Computed values

Crystal, Space group, System, Method, Remark, Result, measured
BiNb3SbTe5, Fmm2, -, r²SCAN+rVV10, -, shear modulus 69 GPa; Young's modulus 168 GPa, -
NaLi5Zn3Se3S3, "P31m, No. 157", -, "r²SCAN, for one domain at 0 K", -, size of the longitudinal piezoelectric coefficient d along c 16.5 pC/N, -
Li7MgTe2, R3m, -, r²SCAN+rVV10, -, shear modulus 10 GPa; Young's modulus 26 GPa, -
NaHf2BO2, "P-3m1, No. 164", -, HSE06 hybrid DFT, -, calculated band gap 0.00 eV, -
Pt3Ge2, "Cmcm, No. 63", -, r2SCAN meta-GGA, -, density 14.99 g/cm³; energy above competing phases 10 meV/atom; cohesive energy 5.40 eV/atom; states at Fermi level 0.36 per eV per atom, -
Li3BO, R-3m, -, PBEsol with the coupling to phonons, -, Sommerfeld coefficient γ 1.05 mJ/(mol K²), -
HfZr, "P-6m2, No. 187", (10-10) surface, r2SCAN meta-GGA, -, surface energy 1.94 J/m2, -
Ag4Au3Zn, "P4/mmm, No. 123", -, r2SCAN meta-GGA, -, shear modulus 27 GPa; Young's modulus 75 GPa, -
K4MgP14, P2/c, -, LAK, -, volume 28.4 Å³/atom, -
Si16BC14N, "P-42m, No. 111", (110) surface, r2SCAN meta-GGA, may be polar, surface energy 3.07 J/m2, -
CsRbZnTiO4, I-4, -, r2SCAN meta-GGA, -, formation energy -2.37 eV/atom, -
cadmium tin phosphide (CdSnP2), "Pna2_1, No. 33", -, r2SCAN meta-GGA, -, density 4.76 g/cm³; energy above competing phases -21 meV/atom; cohesive energy 2.95 eV/atom, "CdSnP2 (chalcopyrite, I-42d): density 4.86 g/cm³ (from lattice constants)"